{"compound": "BiSbS3", "space_group": "C2", "system": "(001) in-plane biaxial strain of +3%, no out-of-plane cell relaxation", "method": "r²SCAN+D4", "remark": "doubtful: the k-points may have missed a band edge, or a crossing of bands", "mean electron mass [m_e]": 0.59}
{"compound": "normal spinel Mg2SnO4", "space_group": "Fd-3m", "method": "PBE", "shear modulus (Hill average) [GPa]": 66.91, "Young's modulus (Hill average) [GPa]": 173.1, "elastic constant C11 [GPa]": 192.6, "elastic constant C12 [GPa]": 113.5, "elastic constant C44 [GPa]": 95.14}
{"compound": "hcp Pd", "method": "PBE", "remark": "without LO-TO splitting", "top optical phonon [cm-1]": 206}
{"compound": "VNbCP", "space_group": "P-6m2", "method": "PBEsol", "volume [Å³/atom]": 12}
{"compound": "SnSi2O6", "space_group": "C2", "system": "+1% strain applied along the [100] axis", "method": "LDA", "volume [Å³/atom]": 13}
{"compound": "ordered Cd0.2Mg0.8S0.2Se0.8", "space_group": "Imm2", "method": "PBE", "energy of formation [eV/atom]": -1.1}
{"compound": "Li2NbOsO6", "space_group": "R-3", "method": "MACE-MPA-0 (machine-learned potential)", "energy of formation [eV/atom]": -2.0}
{"compound": "ordered CuIn0.75Al0.25O2", "space_group": "P2/m", "system": "+0.5% strain applied along the [001] axis", "method": "PBEsol", "volume [Å³/atom]": 13}
{"compound": "cubic RbMgF3", "method": "r²SCAN+D4", "calculated band gap [eV]": 8.4}
{"compound": "RuScAl2O6", "space_group": "R3", "method": "SevenNet-0 (machine-learned potential)", "volume [Å³/atom]": 10}
{"compound": "Ag2CoPb", "space_group": "Fm-3m", "method": "PET-OMat-S (machine-learned potential)", "remark": "not the ground state", "volume [Å³/atom]": 19}
{"compound": "W3NbGeSi7", "space_group": "I4mm", "method": "r2SCAN", "calculated band gap [eV]": 0.0}
{"compound": "La3AgSiS7", "space_group": "P63", "system": "-1.5% biaxial strain in the (0001) plane, other dimensions held", "method": "PBE", "mean distance to the nearest neighbour [Å]": 2.428, "shortest distance from La to its first shell of neighbours [Å]": 2.897, "longest distance from La to its first shell of neighbours [Å]": 3.704}
{"compound": "BaCd2P2", "space_group": "P-3m1", "system": "biaxially strained by -0.8% in the (0001) plane", "method": "LDA", "volume [Å³/atom]": 24}
{"compound": "ScSbSe2Te", "system": "sheet, +1% biaxial strain in its plane", "method": "PBEsol", "remark": "doubtful", "ionization energy [eV]": 4.8}
{"compound": "TiSiO4", "space_group": "F-43m", "method": "PBE+U", "volume [Å³/atom]": 21}